Computed values

Q: What does MS1 give for Pb6Se5Te (Pmmm)?
A: The calculated widest gap in the density of states around EF is 0.358 eV and the calculated ε(lowest unoccupied) − ε(highest occupied) is 0.358 eV.